First-principles data

When a (11-20)-oriented BaPdAgZn surface (#160) (thickness t = 6.7 Å) is calculated with r²SCAN, the average distance from each atom to its closest neighbor is 2.739 Å, the film thickness measured between the outermost atomic centers is 4.955 Å and the separation of the closest pair of atoms is 2.507 Å.

We ran HSE06 on the (001) surface of cotunnite-type MnF2 (Pnma) (13.7 Å film) (remark: not the ground state) and found that its average distance from each atom to its closest neighbor is 2.062 Å, its film thickness measured between the outermost atomic centers is 14.91 Å and its separation of the closest pair of atoms is 2.060 Å.

When a (11-20)-oriented TbPtP surface (#187) (thickness t = 4.1 Å) is calculated with PBEsol, the average distance from each atom to its closest neighbor is 2.513 Å, the film thickness measured between the outermost atomic centers is 2.218 Å and the separation of the closest pair of atoms is 2.363 Å.

When a (10-10)-oriented MgLaAu4Zn2 surface (#166) (thickness t = 6.4 Å) is calculated with r²SCAN, the average distance from each atom to its closest neighbor is 2.711 Å, the film thickness measured between the outermost atomic centers is 6.088 Å and the separation of the closest pair of atoms is 2.554 Å.

We ran r²SCAN on a (10-10)-oriented MgCu3Ga2 surface (#194) (thickness t = 7.2 Å) and found that its average distance from each atom to its closest neighbor is 2.490 Å, its film thickness measured between the outermost atomic centers is 5.870 Å and its separation of the closest pair of atoms is 2.428 Å.

We ran r²SCAN on a (010)-oriented YSc5S6 surface (#12) (thickness t = 5.5 Å) and found that its average distance from each atom to its closest neighbor is 2.552 Å, its film thickness measured between the outermost atomic centers is 3.900 Å and its separation of the closest pair of atoms is 2.456 Å.

We ran PBEsol on a (0001)-oriented TiAu3Zn3 surface (#148) (thickness t = 12.0 Å) and found that its average distance from each atom to its closest neighbor is 2.514 Å, its film thickness measured between the outermost atomic centers is 9.952 Å and its separation of the closest pair of atoms is 2.493 Å.

When the (100) surface of Mn2Fe3 (C2/m) (17.2 Å film) is calculated with PBEsol, the average distance from each atom to its closest neighbor is 2.380 Å, the film thickness measured between the outermost atomic centers is 15.93 Å and the separation of the closest pair of atoms is 2.369 Å.

We ran PBEsol on a (111)-oriented film of Rb2ZrBr6 (film thickness ~12 Å, plane indexed on the ordered lattice, Cs replacing the outermost Rb atoms) and found that its average distance from each atom to its closest neighbor is 2.855 Å, its distance between the outermost atomic planes is 9.168 Å and its substituent–host nearest-neighbor distance in the film is 3.651 Å.

We ran r²SCAN on the (001) surface of Y2Pt (Pnma) (8.7 Å film) and found that its average distance from each atom to its closest neighbor is 2.756 Å, its film thickness measured between the outermost atomic centers is 7.320 Å and its separation of the closest pair of atoms is 2.661 Å.

We ran HSE06 on a (010)-oriented ordered GeS0.5Te0.5 surface (#11) (thickness t = 6.0 Å) and found that its average distance from each atom to its closest neighbor is 2.439 Å, its film thickness measured between the outermost atomic centers is 4.070 Å and its separation of the closest pair of atoms is 2.174 Å.

When the (010) surface of Ta2NbAsP2 (Amm2) (14.9 Å film) is calculated with r²SCAN, the average distance from each atom to its closest neighbor is 2.520 Å, the film thickness measured between the outermost atomic centers is 13.89 Å and the separation of the closest pair of atoms is 2.437 Å.

We ran r²SCAN on the (11-20) surface of YIr2O6 (P-31m) (7.8 Å film) (remark: not the ground state) and found that its average distance from each atom to its closest neighbor is 1.961 Å, its film thickness measured between the outermost atomic centers is 7.059 Å and its separation of the closest pair of atoms is 1.844 Å.

When the (110) surface of VO2 (I4/m) (14.1 Å film) is calculated with r²SCAN, the average distance from each atom to its closest neighbor is 1.827 Å, the film thickness measured between the outermost atomic centers is 13.40 Å and the separation of the closest pair of atoms is 1.747 Å.

When the (11-20) surface of CdZn4S2Se3 (R3m) (6.0 Å film) is calculated with HSE06, the average distance from each atom to its closest neighbor is 2.362 Å, the film thickness measured between the outermost atomic centers is 4.423 Å and the separation of the closest pair of atoms is 2.264 Å.

We ran PBEsol on a (11-20)-oriented film of MgSn2As2 (film thickness ~8 Å, plane indexed on the ordered lattice, Zn replacing the outermost Sn atoms) and found that its average distance from each atom to its closest neighbor is 2.537 Å, its distance between the outermost atomic planes is 6.405 Å and its substituent–host nearest-neighbor distance in the film is 2.429 Å.